Simulation summary

[r2SCAN] K2P in R-3m: E_f = -0.40 eV/atom
[r2SCAN+U+rVV10] SrCo4(TeO3)4Cl2 in C2/c: largest atom-resolved magnetic moment = 2.59 Bohr magnetons, μ0M = 0.00 T, energy advantage of parallel spin alignment over the best alternative arrangement = -4 meV per magnetic atom
[the RPA on formation and cohesion (on r2SCAN's orbitals)] Mo6BaSe8 Chevrel phase: cohesive energy in the random-phase approximation = 4.75 eV/atom, RPA formation energy = -0.828 eV/atom
[the RPA on formation and cohesion (on r2SCAN's orbitals)] BeSr2N2 in I4/mmm: RPA formation energy = -0.95 eV/atom, cohesive energy in the random-phase approximation = 4.11 eV/atom
[r2SCAN] Ga3Mn2 (121) surface in P4/m: vacuum work function = 4.40 eV
[r2SCAN] Au3BaSb in Cmcm: volume per atom = 25.6 Å³/atom
[DD-r2SCANH with spin-orbit coupling] Cu3K3P2 in R-3m: calculated bandgap energy = 2.32 eV
[r2SCAN] 3R-GaAgO2: relative energy of the chalcopyrite phase = 88 meV/atom